triclinic MoTe₂OF₅ [P1̄, no. 2] by DD-r2SCANH with spin-orbit coupling => minimum direct energy gap less the fundamental gap with the dielectric-dependent hybrid DD-r²SCANH 0.00 eV
chalcopyrite AgGaSe₂ by DD-r2SCANH with spin-orbit coupling => minimum direct energy gap less the fundamental gap with the dielectric-dependent hybrid DD-r²SCANH 0.00 eV
triclinic As₆S₅ [P1, no. 1] by DD-r2SCANH with spin-orbit coupling => minimum direct energy gap less the fundamental gap with the dielectric-dependent hybrid DD-r²SCANH 0.38 eV